First-principles data

Y4C4I3Br, 2D slab | PET-MAD-S 1.6 (machine-learned potential) | heat of formation -1.22 eV atom⁻¹